DFT results

compound, symmetry, system, theory, result
Ir3Ni2, C2/m, "(100) surface, 3.8 Å film", PBEsol, electronic DOS in a window of about ±0.2 eV centered on the Fermi energy 1.804 states/eV per atom
(1 1 0) TaMn2Al surface, "Fm-3m, no. 225", film 6.3 angstroms in thickness, PBEsol, electronic DOS in a window of about ±0.2 eV centered on the Fermi energy 0.941 states/eV per atom; spin polarization near the Fermi level -31.99 %; largest atomic spin magnetic moment 2.196 Bohr magnetons